Simulation summary

crystal & symmetry & system & theory & remark & result \\
\hline
Mo$_2$P (dimolybdenum phosphide) & #140 & - & DFT-r2SCAN & - & DOS near E$_F$ (about ±0.2 eV) 0.730 states/eV per atom \\
Se$_4$SnW & #8 & - & HSE12+SOC & - & calculated electronic band gap 0.00 eV \\
AlInIr$_2$O$_8$ & #2 & - & DFT-r2SCAN & - & calculated electronic band gap 0.00 eV \\
GeRu$_4$Si$_3$ & #146 & - & DFT-HSE06 & - & V/N 13.2 Å³/atom \\
MnNi2Zn & R-3m & - & DFT-r2SCAN & not the ground state & formation energy per atom -0.23 eV per atom \\
CHf$_2$N$_4$Ti$_3$ & #107 & - & DFT-PBEsol & - & V/N 10.4 Å³/atom \\
CaO$_6$PPd & #149 & on the lattice of BaPdPO6 & DFT-r2SCAN & - & modulus of rigidity (Hill average) 27.13 GPa; Young's modulus E in the Hill approximation 70.04 GPa; c$_{11}$ 201.2 GPa; c$_{12}$ 72.65 GPa; c$_{13}$ -5.34 GPa; c$_{33}$ 72.79 GPa \\
BaGe$_4$O$_9$ (barium tetragermanate) & #150 & -1.6% biaxial strain in the (11-20) plane & DFT-PBEsol & doubtful: the cell isn't fully relaxed & calculated electronic band gap 3.33 eV \\